Calculated properties

A random O atom in amorphous In-Zn oxide (In:Zn = 2:1) (defect-free) was studied in r2SCAN with half a core hole (remark: such values missed their lab check; a learned potential made the glass), where its centroid of the O K-edge absorption (over 528 to 548 eV, with 1 eV broadening, calibrated to ZnO's measured peak, highest of 64 sites) equals 539.22 eV, its scatter (1σ) of the centroid of the O K-edge absorption (over 64 sites) equals 0.26 eV, its centroid of the O K-edge absorption (over 528 to 548 eV, with 1 eV broadening, calibrated to ZnO's measured peak, mean over the 4 sites where it's bonded to 2 In and 1 Zn) equals 538.54 eV, its centroid of the O K-edge absorption (over 528 to 548 eV, with 1 eV broadening, calibrated to ZnO's measured peak, mean over the 9 sites where it's bonded to 2 In and 2 Zn) equals 538.60 eV, its centroid of the O K-edge absorption (over 528 to 548 eV, with 1 eV broadening, calibrated to ZnO's measured peak, mean over the 10 sites where it's bonded to 3 In) equals 538.33 eV and its centroid of the O K-edge absorption (over 528 to 548 eV, with 1 eV broadening, calibrated to ZnO's measured peak, mean over the 26 sites where it's bonded to 3 In and 1 Zn) equals 538.39 eV. The O atom (of those within 4 Å) whose 1s level changes most at an O vacancy (charge +2) in amorphous indium zinc oxide with an atomic In:Zn ratio of 1:5 was studied in r2SCAN with half a core hole (remark: such values missed their lab check; a learned potential made the glass; some sites aren't minima in HSE06; some sites include a lasting rearrangement of the glass), where its centroid of the O K-edge absorption (over 528 to 548 eV, with 1 eV broadening, calibrated to ZnO's measured peak, mean over the 11 sites where it's bonded to 1 In and 3 Zn) equals 538.64 eV, its centroid of the O K-edge absorption (over 528 to 548 eV, with 1 eV broadening, calibrated to ZnO's measured peak, mean over the 9 sites where it's bonded to 4 Zn) equals 538.78 eV, its shift of the onset of the O K-edge absorption (relative to the same atom without the defect, mean over 25 sites) equals -0.20 eV, its shift of the onset of the O K-edge absorption (relative to the same atom without the defect, lowest of 25 sites) equals -2.14 eV, its shift of the onset of the O K-edge absorption (relative to the same atom without the defect, highest of 25 sites) equals 0.50 eV and its scatter (1σ) of the shift of the onset of the O K-edge absorption (over 25 sites) equals 0.51 eV. Within r2SCAN with half a core hole, the O atom (of those within 4 Å) whose 1s level changes most at an O vacancy (charge 0) in amorphous In-Ga oxide (In:Ga = 1:1) (remark: such values missed their lab check; a learned potential made the glass; some sites may ionize in a larger cell; some sites aren't minima in HSE06; some sites include a lasting rearrangement of the glass) is found to have a centroid of the O K-edge absorption (over 528 to 548 eV, with 1 eV broadening, calibrated to ZnO's measured peak, highest of 32 sites) of 539.52 eV, a scatter (1σ) of the centroid of the O K-edge absorption (over 32 sites) of 0.38 eV, a centroid of the O K-edge absorption (over 528 to 548 eV, with 1 eV broadening, calibrated to ZnO's measured peak, mean over the 5 sites where it's bonded to 3 Ga) of 538.95 eV, a centroid of the O K-edge absorption (over 528 to 548 eV, with 1 eV broadening, calibrated to ZnO's measured peak, mean over the 11 sites where it's bonded to 2 In and 1 Ga) of 538.57 eV, a centroid of the O K-edge absorption (over 528 to 548 eV, with 1 eV broadening, calibrated to ZnO's measured peak, mean over the 3 sites where it's bonded to 2 In and 2 Ga) of 538.55 eV and a centroid of the O K-edge absorption (over 528 to 548 eV, with 1 eV broadening, calibrated to ZnO's measured peak, mean over the 3 sites where it's bonded to 3 In) of 538.57 eV. The O atom (of those within 4 Å) whose 1s level changes most at an O vacancy (charge 0) in amorphous indium gallium oxide with an atomic In:Ga ratio of 3:1 was studied in r2SCAN with a full core hole (remark: such values missed their lab check; a learned potential made the glass; some sites may ionize in a larger cell; some sites aren't minima in HSE06; some sites include a lasting rearrangement of the glass), where its centroid of the O K-edge absorption (over 528 to 548 eV, with 1 eV broadening, calibrated to ZnO's measured peak, mean over the 5 sites where it's bonded to 4 In) equals 538.00 eV, its centroid of the O K-edge absorption (over 528 to 548 eV, with 1 eV broadening, calibrated to ZnO's measured peak, mean over the 3 sites where it's bonded to 1 In and 2 Ga) equals 538.89 eV, its shift of the onset of the O K-edge absorption (relative to the same atom without the defect, mean over 28 sites) equals -0.31 eV, its shift of the onset of the O K-edge absorption (relative to the same atom without the defect, lowest of 28 sites) equals -0.88 eV, its shift of the onset of the O K-edge absorption (relative to the same atom without the defect, highest of 28 sites) equals 0.65 eV and its scatter (1σ) of the shift of the onset of the O K-edge absorption (over 28 sites) equals 0.34 eV. Within r2SCAN with half a core hole, a hydroxyl's O at interstitial H (charge +1) in amorphous indium gallium zinc oxide with an atomic ratio of In:Ga:Zn = 4:2:3 (remark: such values missed their lab check; a learned potential made the glass; some sites aren't minima in HSE06; some sites include a lasting rearrangement of the glass) is found to have a centroid of the O K-edge absorption (over 528 to 548 eV, with 1 eV broadening, calibrated to ZnO's measured peak, mean over the 4 sites where it's bonded to 3 In) of 539.79 eV, a shift of the onset of the O K-edge absorption (relative to the same atom without the defect, mean over 24 sites) of 1.97 eV, a shift of the onset of the O K-edge absorption (relative to the same atom without the defect, lowest of 24 sites) of 1.03 eV, a shift of the onset of the O K-edge absorption (relative to the same atom without the defect, highest of 24 sites) of 2.58 eV and a scatter (1σ) of the shift of the onset of the O K-edge absorption (over 24 sites) of 0.43 eV. The O atom (of those within 4 Å) whose 1s level changes most at an O vacancy (charge +2) in low-density non-crystalline InGaZnO$_{4}$ (mass density 5.24 g/cm³) was studied in LAK with a full core hole on r2SCAN geometries (remark: such values missed their lab check; a learned potential made the glass; some sites aren't minima in HSE06; most sites include a lasting rearrangement of the glass), where its centroid of the O K-edge absorption (over 528 to 548 eV, with 1 eV broadening, calibrated to ZnO's measured peak, highest of 35 sites) equals 538.99 eV, its scatter (1σ) of the centroid of the O K-edge absorption (over 35 sites) equals 0.28 eV, its centroid of the O K-edge absorption (over 528 to 548 eV, with 1 eV broadening, calibrated to ZnO's measured peak, mean over the 3 sites where it's bonded to 1 Ga and 2 Zn) equals 538.51 eV, its centroid of the O K-edge absorption (over 528 to 548 eV, with 1 eV broadening, calibrated to ZnO's measured peak, mean over the 3 sites where it's bonded to 2 In and 1 Ga) equals 538.24 eV, its centroid of the O K-edge absorption (over 528 to 548 eV, with 1 eV broadening, calibrated to ZnO's measured peak, mean over the 3 sites where it's bonded to 2 In, 1 Ga and 1 Zn) equals 538.32 eV and its centroid of the O K-edge absorption (over 528 to 548 eV, with 1 eV broadening, calibrated to ZnO's measured peak, mean over the 4 sites where it's bonded to 2 In and 1 Zn) equals 538.21 eV. The O atom (of those within 4 Å) whose 1s level changes most at an O vacancy (charge +2) in amorphous indium gallium zinc oxide with an atomic ratio of In:Ga:Zn = 1:4:1 was studied in r2SCAN with a full core hole (remark: such values missed their lab check; a learned potential made the glass; most sites include a lasting rearrangement of the glass), where its centroid of the O K-edge absorption (over 528 to 548 eV, with 1 eV broadening, calibrated to ZnO's measured peak, mean over the 5 sites where it's bonded to 1 In and 2 Ga) equals 538.62 eV, its centroid of the O K-edge absorption (over 528 to 548 eV, with 1 eV broadening, calibrated to ZnO's measured peak, mean over the 3 sites where it's bonded to 1 In, 1 Ga and 1 Zn) equals 538.48 eV, its shift of the onset of the O K-edge absorption (relative to the same atom without the defect, mean over 34 sites) equals -0.17 eV, its shift of the onset of the O K-edge absorption (relative to the same atom without the defect, lowest of 34 sites) equals -1.35 eV, its shift of the onset of the O K-edge absorption (relative to the same atom without the defect, highest of 34 sites) equals 0.57 eV and its scatter (1σ) of the shift of the onset of the O K-edge absorption (over 34 sites) equals 0.48 eV. Within LAK with a full core hole on r2SCAN geometries, the O atom (of those within 4 Å) whose 1s level changes most at an O vacancy (charge +2) in amorphous indium gallium zinc oxide with an atomic ratio of In:Ga:Zn = 1:1:4 (remark: such values missed their lab check; a learned potential made the glass; some sites include a lasting rearrangement of the glass) is found to have a centroid of the O K-edge absorption (over 528 to 548 eV, with 1 eV broadening, calibrated to ZnO's measured peak, mean over the 5 sites where it's bonded to 1 In, 1 Ga and 1 Zn) of 538.41 eV, a centroid of the O K-edge absorption (over 528 to 548 eV, with 1 eV broadening, calibrated to ZnO's measured peak, mean over the 4 sites where it's bonded to 4 Zn) of 538.46 eV, a shift of the onset of the O K-edge absorption (relative to the same atom without the defect, mean over 24 sites) of -0.16 eV, a shift of the onset of the O K-edge absorption (relative to the same atom without the defect, lowest of 24 sites) of -1.04 eV, a shift of the onset of the O K-edge absorption (relative to the same atom without the defect, highest of 24 sites) of 0.59 eV and a scatter (1σ) of the shift of the onset of the O K-edge absorption (over 24 sites) of 0.46 eV. Within LAK with a full core hole on r2SCAN geometries, a random O atom in amorphous In-Ga-Zn oxide (In:Ga:Zn = 3:2:1) (defect-free) (remark: such values missed their lab check; a learned potential made the glass) is found to have a centroid of the O K-edge absorption (over 528 to 548 eV, with 1 eV broadening, calibrated to ZnO's measured peak, mean over 64 sites) of 538.48 eV, a centroid of the O K-edge absorption (over 528 to 548 eV, with 1 eV broadening, calibrated to ZnO's measured peak, lowest of 64 sites) of 537.93 eV, a centroid of the O K-edge absorption (over 528 to 548 eV, with 1 eV broadening, calibrated to ZnO's measured peak, highest of 64 sites) of 539.01 eV, a scatter (1σ) of the centroid of the O K-edge absorption (over 64 sites) of 0.25 eV, a centroid of the O K-edge absorption (over 528 to 548 eV, with 1 eV broadening, calibrated to ZnO's measured peak, mean over the 16 sites where it's bonded to 2 In and 1 Ga) of 538.32 eV and a centroid of the O K-edge absorption (over 528 to 548 eV, with 1 eV broadening, calibrated to ZnO's measured peak, mean over the 6 sites where it's bonded to 2 In and 2 Ga) of 538.49 eV.